Computed values

omega-phase titanium
functional: rVV10
lowest zone-center optical phonon frequency (negative if imaginary): 133.0 cm⁻¹

InB3N4 (P-43m)
functional: vdW-DF2
lowest zone-center optical phonon frequency (negative if imaginary): 273.3 cm⁻¹

Hg3S2Se (P3m1), under 2 GPa
functional: PET-OMAD-S (machine-learned potential)
lowest zone-center optical phonon frequency (negative if imaginary): 15.37 cm⁻¹

Li3NbS4 (P-43m), +2.25% biaxial strain parallel to (001), zero out-of-plane strain
functional: optB88-vdW
lowest zone-center optical phonon frequency (negative if imaginary): 97.72 cm⁻¹

Ge3Si (C2/m)
functional: DFT (PBEsol)
lowest zone-center optical phonon frequency (negative if imaginary): 51.57 cm⁻¹

K2PtBr4 (P4/mmm), +2.4% biaxial strain in the (001) plane
functional: PET-OMat-S (machine-learned potential)
lowest zone-center optical phonon frequency (negative if imaginary): 38.14 cm⁻¹

LaHg2 (P6/mmm), -3% biaxial strain parallel to (0001), zero out-of-plane strain
functional: r2SCAN meta-GGA
remark: doubtful: differences from other cells or methods may come from unequal k-meshes, smearings or other settings
lowest zone-center optical phonon frequency (negative if imaginary): 48.01 cm⁻¹

Hf2TiSiO8 (I-4m2), +2.4% shear strain between [110] and [001]
functional: DFT (PBEsol)
lowest zone-center optical phonon frequency (negative if imaginary): 111.2 cm⁻¹
average high-frequency dielectric constant: 4.509
n_∞ (orientational average): 2.123

gallium arsenide (GaAs), uniaxial strain ε = -3% along [111]
functional: revPBE
lowest zone-center optical phonon frequency (negative if imaginary): 254.2 cm⁻¹

Cs4WTeO6 (P3)
functional: DFT-LDA
lowest zone-center optical phonon frequency (negative if imaginary): 42.94 cm⁻¹
average high-frequency dielectric constant: 3.357
n_∞ (orientational average): 1.832
birefringence (n_e − n_o): 0.097

LiScS2 (R-3m)
functional: PBE+D3(BJ)-ATM
lowest zone-center optical phonon frequency (negative if imaginary): 199.3 cm⁻¹

Mg2CuCd (Fm-3m)
functional: SevenNet-0 (machine-learned potential)
lowest zone-center optical phonon frequency (negative if imaginary): 61.27 cm⁻¹

MgZn3O4 (P3m1), uniaxial strain ε = +1.5% along [0001]
functional: DFT (PBEsol)
lowest zone-center optical phonon frequency (negative if imaginary): 77.14 cm⁻¹

HgAg3 (Pm-3m), on the lattice of HgTi3
functional: DFT-LDA
lowest zone-center optical phonon frequency (negative if imaginary): 101.6 cm⁻¹

AlBAs2 (R3m), at the lattice parameters of AlBP2
functional: MACE-MPA-0 (machine-learned potential)
lowest zone-center optical phonon frequency (negative if imaginary): 77.25 cm⁻¹

cubic perovskite lithium barium fluoride, [110]–[001] shear strain: +1.5%
functional: optB88-vdW
lowest zone-center optical phonon frequency (negative if imaginary): 137.7 cm⁻¹

rutile-type magnesium hydride
functional: r2SCAN meta-GGA
lowest zone-center optical phonon frequency (negative if imaginary): 196.5 cm⁻¹
average high-frequency dielectric constant: 3.631

Cd2ZnTe3 (I-4m2)
functional: DFT-LDA
lowest zone-center optical phonon frequency (negative if imaginary): 29.44 cm⁻¹

AlGa3P3N (R3m)
functional: GFN1-xTB (tight binding)
lowest zone-center optical phonon frequency (negative if imaginary): 90.16 cm⁻¹

MgZnO2 (P3m1), +0.8% (0001) biaxial strain
functional: PET-OMat-S+D3(BJ) (machine-learned potential)
lowest zone-center optical phonon frequency (negative if imaginary): 132.1 cm⁻¹

SnGeSi4 (P3m1)
functional: MACE-MPA-0 (machine-learned potential)
lowest zone-center optical phonon frequency (negative if imaginary): 68.37 cm⁻¹

GeSb2Se4 (I-4m2)
functional: DFT (PBE)
lowest zone-center optical phonon frequency (negative if imaginary): -133.1 cm⁻¹

gallium selenide (GaSe), nanosheet
functional: DFT (PBEsol)
lowest zone-center optical phonon frequency (negative if imaginary): 54.38 cm⁻¹

In3GaSe4 (Cm), uniaxial strain ε = +1.2% along [010]
functional: PET-OMat-S+D3(BJ) (machine-learned potential)
lowest zone-center optical phonon frequency (negative if imaginary): 38.43 cm⁻¹

Ba2HfVO6 (P4/mmm)
functional: PET-OMat-S (machine-learned potential)
lowest zone-center optical phonon frequency (negative if imaginary): -372.1 cm⁻¹

Al4PAs2Sb (Pmm2)
functional: PET-OMAD-S (machine-learned potential)
lowest zone-center optical phonon frequency (negative if imaginary): 65.38 cm⁻¹

In2GaAs3 (Imm2), +2% (001) biaxial strain
functional: DFT (PBE)
lowest zone-center optical phonon frequency (negative if imaginary): 54.10 cm⁻¹

anatase-type ZrO2 (I41/amd)
functional: DFT-LDA
lowest zone-center optical phonon frequency (negative if imaginary): 121.2 cm⁻¹
average high-frequency dielectric constant: 4.468
n_∞ (orientational average): 2.114
birefringence (n_e − n_o): -0.048
measured: ZrO2 (baddeleyite, P21/c): size of the birefringence = 0.07 (single crystal, at 589 nm); ZrO2 (phase not stated): electronic permittivity = 4.84, refractive index = 2.19

GeSi7 (P-4m2), -3% biaxial strain parallel to (001), zero out-of-plane strain
functional: PET-MAD-S 1.6 (machine-learned potential)
lowest zone-center optical phonon frequency (negative if imaginary): 105.2 cm⁻¹

Mn2Fe3CoNi4 (P4mm)
functional: MACE-MPA-0 (machine-learned potential)
lowest zone-center optical phonon frequency (negative if imaginary): 66.85 cm⁻¹

ZrSiS (P4/nmm)
functional: r2SCAN meta-GGA
lowest zone-center optical phonon frequency (negative if imaginary): 130.9 cm⁻¹

LuScTa2O8 (P2)
functional: SevenNet-0 (machine-learned potential)
lowest zone-center optical phonon frequency (negative if imaginary): 91.90 cm⁻¹